First-principles data

[hybrid DFT (HSE06)] ScAuGa (11-20) (P63/mmc), 4.4 Å slab: calculated band gap Eg = 0.0 eV